Calculated properties

crystal; space group; functional; E_form [eV per atom]
Pd2HfGe2; I4/mmm; DFT (r2SCAN); -0.46